First-principles data

crystal & symmetry & theory & remark & energy of mixing from Ba4GeTeI2 and Ba4GeTeBr2 in the P2/m structure [meV/atom] \\
\hline
Ba4GeTeIBr & P2/m & DFT-LDA & doubtful: it includes the strain energy of another functional's geometry & -7.539 \\